| Compound | Case | Theory | Remark | Result |
|---|---|---|---|---|
| cubic MgO (100) slab model (rock salt, Fm-3m, 5 cation layers, no substrate) | zero adsorbate coverage | HSE06 on r2SCAN+rVV10 geometries | this method missed its lab check; the k-mesh can miss a band edge | mean bulk-based ionization potential (IP) of the top and bottom surfaces 6.07 eV |
| zinc blende Si0.5Ge0.5 | V_Ge defect, an ordered alloy, charge -2, spin 1, about D2d symmetry, nucleus: Si with 4 Ge at 2.40 to 2.44 Å, 4.24 Å from the atom with the most spin, mean of 4 alike | r2SCAN on HSE06 geometries | a lower, rearranged state exists; the state is in doubt; the isotropic part lacks core polarization | ²⁹Si isotropic hyperfine coupling constant -18.2 MHz; axial component b of the ²⁹Si hyperfine tensor (A∥ = a + 2b) -2.43 MHz |
| amorphous InGaZnO4 of low density (5.24 g/cm³) | In atom (with a share of the trapped electrons; neighbours O at 2.29, 2.41 and 2.50 Å; nearest metal Zn at 3.04 Å; 2.51 Å from the defect) at interstitial H (charge -1; as a hydroxyl; nearest metals In at 2.5 Å, In at 2.7 Å, Zn at 2.8 Å, In at 2.8 Å and In at 3.1 Å) | DFT (r2SCAN) | not checked against measurements; a learned potential made the glass; metals trap two of the electrons, and in HSE06 such forms are almost never as stable as charge +1; includes a lasting rearrangement of the glass; without the cell's charged background, about 0.2 eV higher per unit of positive charge; with the core hole its sign may differ | initial-state In 1s binding energy relative to the average for indium in the defect-free film 0.16 eV; In 1s binding energy shift in the initial-state approximation, relative to the same atom without the defect -0.21 eV |
| a free-standing (001) film of 7 cation layers cut from polar orthorhombic (Pca21) HfO2 | polar axis c, bare, faces named by its polarization as cut | r2SCAN+rVV10 | not checked against measurements; the film left that phase as it relaxed, and what it became depends on the search | mean nearest-neighbor cation–anion distance in cation layer 7 from the polarization's positive face 2.032 Å |